Calculated properties

crystal & space group & case & method & remark & result \\
\hline
NaAgGaBO$_4$ & No. 82 & - & BLYP & - & E$_{form}$ -1.71 eV/atom \\
Co$_2$AgAl$_4$ & No. 166 & - & PBEsol & - & density of states within about 0.4 eV of the Fermi energy 0.591 states/eV per atom; spin polarisation near the Fermi level -19.06 %; largest local magnetic moment (spin contribution) 0.572 μB \\
α-triniobium octabromide & - & freestanding sheet, 1-layer slab & r2SCAN+D3(BJ)-ATM & doubtful & work function φ 4.50 eV \\
CoPt$_3$Cu$_2$ & No. 25 & - & PBEsol & - & density of states within about 0.2 eV of the Fermi energy 1.056 states/eV per atom; spin polarisation near the Fermi level -32.26 %; isotropic shear modulus μ (Hill approximation) 71.56 GPa; Hill Young's modulus E$_H$ 194.2 GPa; largest local magnetic moment (spin contribution) 1.825 μB; Poisson's ratio from the Hill-averaged bulk and shear moduli 0.357 \\
V$_4$CrTe$_4$ & No. 87 & - & PBEsol+DMFT & - & largest screened d-shell local moment in the paramagnetic phase 0.233 μB; max. d-shell μ$_{inst}$ 1.851 μB \\
LiTl$_2$TiCl$_6$ & No. 148 & substitutional indium impurity at the thallium site, 1 out of 8 & r2SCAN & - & M$_{tot}$ per cell 4 μB \\
Sr$_4$Ag$_4$TeS$_3$Br$_4$ & No. 107 & - & BEEF-vdW & doubtful: it includes the strain energy of another functional's geometry & mixing enthalpy with respect to P4/nmm SrAgTeBr and P4/nmm SrAgSBr 19.35 meV atom⁻¹ \\
fcc iridium & - & substitutional yttrium atom, 1 out of 27 & HSEsol & - & density of states within about 0.4 eV of the Fermi energy 0.708 states/eV per atom \\
IrCuZn6 & Pmm2 & Ni substituting for Cu, 1 in 4 & r2SCAN & - & density of states within about 0.4 eV of the Fermi energy 0.286 states/eV per atom \\
Zr$_4$CN$_3$ & No. 164 & (11$\bar{2}$0) slab, 8.0 Å thick layer & HSE12 & - & density of states within about 0.2 eV of the Fermi energy 0.383 states/eV per atom \\
Zr3Ti2Ir3 & P63/mcm & neutral Ti-on-Ir antisite, 32-atom cell, from the pure elements & PBEsol & - & formation energy 2.65 eV \\
CoCu$_2$Al$_4$ & No. 166 & - & HSE06 & - & largest local magnetic moment (spin contribution) 1.729 μB \\
Mg3HfAu4 & P4/mmm & - & HISS & - & density of states within about 0.2 eV of the Fermi energy 0.358 states/eV per atom \\
Ta4In & C2/m & (100) surface, 20.3 Å film & r2SCAN+SOC & - & work function φ 4.27 eV \\
ordered ScIn$_{0.5}$Ga$_{0.5}$O$_3$ & No. 148 & - & AM05 & - & isotropic shear modulus μ (Hill approximation) 65.40 GPa; Hill Young's modulus E$_H$ 169.5 GPa; stiffness matrix element C11 274.5 GPa; stiffness matrix element C12 124.3 GPa; stiffness matrix element C13 71.36 GPa; stiffness matrix element C33 195.4 GPa \\
RhCo$_3$ & No. 123 & (110) slab, 3.6 Å thick layer & PBEsol+SOC & - & density of states within about 0.2 eV of the Fermi energy 1.409 states/eV per atom; largest local magnetic moment (spin contribution) 1.830 μB; magnitude of the largest atomic orbital magnetic moment 0.094 μB \\